Calculated properties

Crystal & Space group & System & Theory & Remark & Result \\
\hline
In-Zn-O in the amorphous phase (In:Zn at. ratio 1:1) & - & Zn atom (with a share of the trapped electrons; neighbours O at 1.86, 1.99 and 2.01 Å; nearest metal In at 2.66 Å; 5.62 Å from the defect) at interstitial H (charge -1; as a hydroxyl; nearest metals In at 2.5 Å, In at 2.7 Å, In at 2.8 Å, In at 2.8 Å and In at 3.1 Å) & r2SCAN ΔSCF & not checked against measurements; a learned potential made the glass; it may ionize in a larger cell; metals trap two of the electrons, and in HSE06 such forms are almost never as stable as charge +1; without the cell's charged background, about 0.2 eV higher per unit of positive charge & core-level Zn 2p binding-energy shift (relative to its element's mean in the defect-free film) -0.31 eV \\
a-In–Ga–Zn–O with cation ratio In:Ga:Zn = 1:3:6 & - & Zn atom (neighbours O at 1.86, 1.92, 1.98 and 1.99 Å; nearest metal Zn at 2.98 Å; 2.44 Å from the defect) at interstitial H (charge +1; as a hydroxyl; nearest metals Zn at 2.4 Å, Zn at 2.4 Å, Zn at 2.5 Å, Ga at 2.6 Å and Zn at 2.6 Å) & LAK ΔSCF on r2SCAN geometries & not checked against measurements; a learned potential made the glass; without the cell's charged background, about 0.2 eV higher per unit of positive charge & core-level Zn 2p binding-energy shift (relative to its element's mean in the defect-free film) -0.29 eV \\
non-crystalline Al$_{2}$O$_{3}$ layer over a non-crystalline InGaZn$_{4}$O$_{7}$ underlayer & - & Zn atom (bonded to 3 O at 1.92 to 2.04 Å and 1 S at 2.26 Å; bonded to the added S; 1.6 Å into the amorphous InGaZn4O7 from the interface) at an O vacancy with added S (charge 0; 0.1 Å into the amorphous Al2O3 from the interface) in a stack & HSE06 ΔSCF & atoms' shifts narrowly missed their lab check; one small model of the interface; includes a wider rearrangement of the stack & core-level Zn 2p binding-energy shift (relative to the mean line inside the amorphous InGaZn4O7 without the defect) 0.25 eV \\
In-Zn-O in the amorphous phase (In:Zn at. ratio 1:2) & - & Zn atom (neighbours O at 1.94, 2.02, 2.03, 2.06 and 2.29 Å; nearest metal Zn at 2.97 Å; 2.92 Å from the defect) at interstitial H (charge +1; as a hydroxyl; nearest metals Zn at 2.3 Å, Zn at 2.5 Å, In at 2.7 Å, In at 2.7 Å and In at 2.7 Å) & LAK ΔSCF on r2SCAN geometries & not checked against measurements; a learned potential made the glass; without the cell's charged background, about 0.2 eV higher per unit of positive charge & core-level Zn 2p binding-energy shift (relative to its element's mean in the defect-free film) -0.04 eV \\
amorphous In-Ga-Zn oxide (In:Ga:Zn = 1:2:1) & - & Zn atom (neighbours O at 1.92, 1.93 and 1.94 Å; H at 1.76 Å; nearest metal Zn at 3.12 Å; 1.76 Å from the defect) at an O vacancy holding two H (charge +2; as one H on metal and a hydroxyl; the missing O was bonded to 2 In, 1 Ga and 1 Zn; nearest metals Zn at 2.0 Å, In at 2.2 Å, In at 2.3 Å, Ga at 2.5 Å and In at 3.4 Å) & r2SCAN ΔSCF & not checked against measurements; a learned potential made the glass; without the cell's charged background, about 0.2 eV higher per unit of positive charge & core-level Zn 2p binding-energy shift (relative to its element's mean in the defect-free film) 0.19 eV \\
amorphous Ga-Zn oxide (Ga:Zn = 1:1) & - & Zn atom (with a share of the trapped electrons; neighbours O at 2.03, 2.09 and 2.36 Å; nearest metal Zn at 2.40 Å; 2.82 Å from the defect) at an O vacancy holding one H (charge -1; as H on metal; the missing O was bonded to 2 Ga and 2 Zn; nearest metals Ga at 1.7 Å, Zn at 2.1 Å, Ga at 2.3 Å, Zn at 2.4 Å and Zn at 2.8 Å) & HSE06 ΔSCF on r2SCAN geometries & not checked against measurements; a learned potential made the glass; it may ionize in a larger cell; metals trap two of the electrons; without the cell's charged background, about 0.2 eV higher per unit of positive charge & core-level Zn 2p binding-energy shift (relative to its element's mean in the defect-free film) -0.28 eV \\
a-In–Ga–Zn–O with cation ratio In:Ga:Zn = 5:1:3 & - & Zn atom (neighbours O at 1.90, 1.97, 1.98 and 2.00 Å; nearest metal Zn at 2.68 Å), defect-free quenched configuration #6 & r2SCAN ΔSCF & not checked against measurements; a learned potential made the glass & core-level Zn 2p binding-energy shift (relative to its element's mean in the defect-free film) -0.02 eV \\
non-crystalline Al$_{2}$O$_{3}$ layer over a non-crystalline InGaZnO$_{4}$ underlayer & - & Zn atom (bonded to 3 O at 1.90 to 1.92 Å; 2.7 Å from the defect's centre; 1.7 Å into the amorphous InGaZnO4 from the interface) at an O vacancy with added S (charge +6; 2.3 Å into the amorphous InGaZnO4 from the interface) in a stack & HSE06 ΔSCF & atoms' shifts narrowly missed their lab check; one small model of the interface; includes a wider rearrangement of the stack; an unsure alignment; atoms move off their sites; the passivant doesn't stay bonded at the defect & core-level Zn 2p binding-energy shift (relative to the same atom without the defect) 1.43 eV \\
non-crystalline HfO$_{2}$ layer over a non-crystalline In$_{3}$GaZn$_{2}$O$_{8}$ underlayer & - & Zn atom (bonded to 4 O at 1.90 to 2.12 Å; 4.0 Å from the defect's centre; 2.1 Å into the amorphous In3GaZn2O8 from the interface) at an O vacancy with added 2 H (charge +4; 0.7 Å into the amorphous HfO2 from the interface) in a stack & PBEsol ΔSCF on HSE06 geometries & atoms' shifts narrowly missed their lab check; one small model of the interface; includes a wider rearrangement of the stack; the passivant doesn't stay bonded at the defect & core-level Zn 2p binding-energy shift (relative to the same atom without the defect) 0.70 eV; initial-state part of the Zn 2p shift (relative to the same atom without the defect) 0.67 eV; final-state (screening) part of the Zn 2p shift (relative to the same atom without the defect) 0.03 eV \\
In-Zn-O in the amorphous phase (In:Zn at. ratio 1:5) & - & metal atom (of those within 4 Å) whose 1s level changes most at an O vacancy (charge +2) & r2SCAN ΔSCF & not checked against measurements; a learned potential made the glass; without the cell's charged background, about 0.2 eV higher per unit of positive charge; some sites aren't minima in HSE06; some sites include a lasting rearrangement of the glass & core-level Zn 2p binding-energy shift (relative to its element's mean in the defect-free film, mean over 24 sites where that is Zn) 0.62 eV; core-level Zn 2p binding-energy shift (relative to its element's mean in the defect-free film, lowest of 24 sites where that is Zn) -0.07 eV; core-level Zn 2p binding-energy shift (relative to its element's mean in the defect-free film, highest of 24 sites where that is Zn) 1.11 eV; core-level Zn 2p binding-energy shift (relative to its element's mean in the defect-free film, mean over the 16 sites where it's bonded to 3 O) 0.78 eV; core-level Zn 2p binding-energy shift (relative to its element's mean in the defect-free film, mean over the 8 sites where it's bonded to 4 O) 0.30 eV \\
a-In–Ga–Zn–O with cation ratio In:Ga:Zn = 1:3:2 & - & Zn atom (with a share of the trapped electrons; neighbours O at 1.94 and 1.97 Å; nearest metal Ga at 2.49 Å; 1.16 Å from the defect) at an O vacancy with one H 3.6 Å away (charge -1; as H on metal; the missing O was bonded to 1 Ga and 3 Zn; the metals nearest to the vacant site are Zn at 1.2 Å, Ga at 1.6 Å, Zn at 2.4 Å, Ga at 3.0 Å and Ga at 3.5 Å) & HSE06 ΔSCF on r2SCAN geometries & not checked against measurements; a learned potential made the glass; metals trap two of the electrons, and in HSE06 such forms are almost never as stable as charge +1; without the cell's charged background, about 0.2 eV higher per unit of positive charge & core-level Zn 2p binding-energy shift (relative to its element's mean in the defect-free film) 0.30 eV \\
zinc-blende ZnS & F-43m & Cl on S's site next to interstitial H, charge 0, atom: Zn with 1 H at 1.70 Å, 3 S at 2.33 to 2.48 Å and 1 Cl at 2.79 Å, 1.7 Å from the defect & PBEsol ΔSCF on r2SCAN geometries & such values missed their lab check, which had only other elements & core-level Zn 2p binding-energy shift (relative to the perfect crystal) -0.16 eV \\
amorphous Ga-Zn oxide (Ga:Zn = 1:2) & - & Zn atom (with a share of the trapped electrons; neighbours O at 2.02, 2.06 and 2.10 Å; nearest metal Ga at 2.44 Å; 3.83 Å from the defect) at interstitial H (charge -1; as a hydroxyl; nearest metals Ga at 2.3 Å, Ga at 2.5 Å, Ga at 2.5 Å, Zn at 3.0 Å and Zn at 3.5 Å) & LAK ΔSCF on r2SCAN geometries & not checked against measurements; a learned potential made the glass; metals trap two of the electrons, and in HSE06 such forms are almost never as stable as charge +1; without the cell's charged background, about 0.2 eV higher per unit of positive charge & core-level Zn 2p binding-energy shift (relative to its element's mean in the defect-free film) -0.34 eV \\
beta-Ga$_{2}$O$_{3}$ & C2/m, monoclinic & C-Zn pair (CO–ZnGa), charge +3, on the O site with 3 Ga at 1.84 to 1.94 Å and the Ga site with 4 O at 1.84 to 1.87 Å, atom: Zn with 3 O at 1.89 to 2.33 Å and 2 Ga at 2.44 to 2.58 Å, part of the defect & r2SCAN ΔSCF & such values missed their lab check, which had only other elements & core-level Zn 2p binding-energy shift (relative to Zn on Ga's site at charge -1) 2.68 eV; initial-state part of the Zn 2p shift (relative to Zn on Ga's site at charge -1) 3.66 eV; final-state (screening) part of the Zn 2p shift (relative to Zn on Ga's site at charge -1) -0.98 eV \\
non-crystalline HfO$_{2}$ layer over a non-crystalline InGaZn$_{4}$O$_{7}$ underlayer & - & Zn atom (bonded to 1 H at 1.84 Å and 4 O at 2.01 to 2.18 Å; bonded to the added H; 0.2 Å into the amorphous InGaZn4O7 from the interface) at an O vacancy with added 2 H (charge +2; 1.4 Å into the amorphous InGaZn4O7 from the interface) in a stack & PBEsol ΔSCF on HSE06 geometries & atoms' shifts narrowly missed their lab check; one small model of the interface; includes a wider rearrangement of the stack; atoms move off their sites & core-level Zn 2p binding-energy shift (relative to the same atom without the defect) 0.10 eV; initial-state part of the Zn 2p shift (relative to the same atom without the defect) 0.22 eV; final-state (screening) part of the Zn 2p shift (relative to the same atom without the defect) -0.12 eV \\
amorphous Ga-Zn oxide (Ga:Zn = 2:1) & - & Zn atom (neighbours O at 1.86, 2.00, 2.09 and 2.29 Å; nearest metal Ga at 2.85 Å; 3.85 Å from the defect) at an O vacancy (charge +2; the missing O was bonded to 2 Ga and 2 Zn; nearest metals Ga at 2.1 Å, Ga at 2.3 Å, Zn at 2.4 Å, Zn at 2.7 Å and Ga at 3.6 Å) & LAK ΔSCF on r2SCAN geometries & not checked against measurements; a learned potential made the glass; without the cell's charged background, about 0.2 eV higher per unit of positive charge & core-level Zn 2p binding-energy shift (relative to its element's mean in the defect-free film) 0.27 eV \\